{"compound": "Y2In4O9", "space_group": "Cm", "system": "+2% biaxial strain in the (001) plane", "method": "PET-MAD-S 1.6 (machine-learned potential)", "strain energy Es [meV/atom]": 8.780, "mean biaxial stress (tension positive) [GPa]": 5.326}